Computed values

formula; space group; system; theory; configurational energy relative to the ordered Amm2 structure containing 38% unlike pairs [meV atom⁻¹]
Al8P5As3; Amm2; Amm2 order with 54% unlike pairs; MACE-MPA-0 (machine-learned potential); 0.434